{"formula": "NaLiLaBiSe₄", "sg": "Pm, No. 6", "case": "2 + 2 superlattice", "xc": "HSE06", "crystallographic density Dx [g cm⁻³]": 5.466, "mean nearest-neighbour (NN) spacing [angstrom]": 2.933, "a [angstrom]": 7.215, "unit-cell edge length b [angstrom]": 4.237, "unit-cell edge length c [angstrom]": 13.95, "β (conventional cell) [deg]": 98.88}